Computed values

At the HISS level, ordered PtS0.25Se1.5Te0.25 [Cm, monoclinic] (remark: doubtful) shows a density of states within about 0.4 eV of the Fermi level of 0.088 states/eV per atom.